Calculated properties

We ran r2SCAN+rVV10 on orthorhombic ZrAsS (Immm, No. 71) and found that its enthalpy of formation is -1.45 eV atom⁻¹.

We ran r2SCAN on kesterite Ag2ZnSiSe4 (gap: own, wavelength: 589, thickness: 500) and found that its theoretical blueshift of the optical absorption onset from the electronic band gap is 0.15 eV, its theoretical Kane energy at the minimum direct band gap is 2.65 eV, its n(589 nm) is 2.85 and its birefringence at 589 nm is 0.004.

When orthorhombic TiW (Cmmm, No. 65) is calculated with r2SCAN, with independent particles, the k (film, λ = 193 nm) is 2.86, the film RI at 193 nm is 0.90 and the layer thickness d (OD = 3, λ = 193 nm) is 39 nm.

When cubic Rh4SnSb12 (Im-3, No. 204) is calculated with r2SCAN, the V/N is 24.2 Å3/atom.

We ran r2SCANh on ilmenite-type CuVO3 (R-3, No. 148) and found that its theoretical band gap is 1.34 eV.

When triclinic Sr3Ga4O9 (P-1, No. 2) is calculated with phonons at Γ and the response to a field (r2SCAN), the AMSET input static dielectric constant ε_0 is 9.3 and the effective polar optical phonon energy ħω_po is 46 meV.

We ran Boltzmann equation in r2SCAN, with In's mass set to 27 on hexagonal InAlO3 (P6_3/mmc, No. 194) (temperature: 300, mass of: In, mass: 27.0) and found that its directionally averaged κ_L at room temperature from the r2SCAN phonon BTE with one element's mass altered is 40.73 W m-1 K-1, its largest eigenvalue of κ_lat (r2SCAN, phonon BTE, T = 300 K, one element's mass altered) is 41.07 W m-1 K-1, its κ_lat along the lowest-conductivity axis (T = 300 K, BTE, r²SCAN, mass of one atomic species changed) is 40.06 W m-1 K-1, its ratio of maximum to minimum directional lattice thermal conductivity at room temperature from the Boltzmann transport equation with r2SCAN and an altered atomic mass for one element is 1.03, its κ_lat (avg., isotopically pure, 300 K, r2SCAN-BTE, mass of one element modified) is 40.79 W m-1 K-1 and its mean relative phonon linewidth at room temperature (BTE, r2SCAN, one element's mass changed) is 0.85 %.

We ran DD-RSH-CAM with spin-orbit coupling on orthorhombic BaLaGaO4 (P2_12_12_1, No. 19) and found that its theoretical band gap is 6.89 eV.

We ran HSE06 on corundum-type indium oxide (R-3c, No. 167) and found that its enthalpy of formation is -1.61 eV atom⁻¹. Experiment gives In2O3 (R-3c) a formation enthalpy of -925.92 kJ/mol (α, 298 K).

We ran r2SCAN on the orthorhombic Nb2AsO6F(101) surface (Imma, No. 74) and found that its surface energy is 0.05 J/m2.

When orthorhombic MgZn2Te3 (Imm2, No. 44) is calculated with r2SCAN, the G is 20 GPa and the Young's modulus E is 52 GPa.

When alpha-silver gallium oxide is calculated with HSE06 (remark: or more), the smallest HSE06-calculated vertical energy difference between the electron band and the next band near the CB edge is 3 eV.

When tetragonal barium triselenide (BaSe3) (P-42_1m, No. 113) is calculated with HSE06, with r2SCAN's spin-orbit correction, the theoretical absorber energy bandgap (E_g) in the photodiode is 1.85 eV.

We ran r2SCAN on sigma-Ta2Al (P42/mnm) and found that its enthalpy of formation is -0.30 eV atom⁻¹. When it is measured, the formation enthalpy is -34.2 kJ/mol (298 K, Knudsen effusion mass spectrometry).

We ran r2SCAN on tetragonal KNa8In4 (I4/mmm, No. 139) and found that its magnetic moment is 0.00 μB per atom.

We ran r2SCAN on zinc-blende beryllium polonide (F-43m, No. 216) and found that its static dielectric constant κ is 9.8.

When rhombohedral InGeTe3 (R-3, No. 148) (temperature: 600, bands: hse06, carriers: holes, doping: 19) is calculated with phonons at Γ and the response to a field (r2SCAN+rVV10), the AMSET input static dielectric constant ε_0 is 17.9 and the effective polar optical phonon energy ħω_po is 16 meV.

We ran r2SCAN on rhombohedral Zr2TaC (R-3m, No. 166) and found that its G is 65 GPa and its Young's modulus E is 172 GPa.

We ran r2SCAN on monoclinic InTa3O9 (P2_1/m, No. 11) and found that its V/N is 12.1 Å3/atom.

When Sr3Cu2O5 (Immm) is calculated with r2SCAN+U (remark: without scattering by spins), the r2SCAN+U phonon thermal conductivity in the a direction at room temperature from Boltzmann transport theory is 6.19 W m-1 K-1, the lattice thermal conductivity along the b axis at room temperature (BTE, r2SCAN+U) is 9.35 W m-1 K-1, the c-axis lattice thermal conductivity at room temperature from the Boltzmann transport equation with r2SCAN+U is 6.66 W m-1 K-1, the largest eigenvalue of κ_lat (r2SCAN+U, phonon BTE, T = 300 K) is 9.35 W m-1 K-1 and the average lattice thermal conductivity of the isotopically pure crystal at room temperature (BTE, r2SCAN+U) is 7.43 W m-1 K-1.

When tetragonal Ba4ZrTi3O12 (I4mm, No. 107) is calculated with MPB, on r2SCAN with the gap of HSE06, the shortest wavelength with anomalous dispersion in a waveguide is 662 nm.

We ran HSE06 on tetragonal Zn4TeSe2S (I-42m, No. 121) and found that its magnetic moment is 0.00 μB per atom.

We ran HSE06 on KCdScTe3 (Cmcm) and found that its theoretical E_g^dir is 1.79 eV.

When the hexagonal NaAuTe(11-20) surface (P6_3/mmc, No. 194) is calculated with r2SCAN, the surface energy is 0.25 J/m2.